According to Stillinger-Weber (force field), CdHg3STe3 (Amm2) has a lowest Γ-point phonon frequency excluding acoustic modes (imaginary reported as negative) of 42.08 1/cm.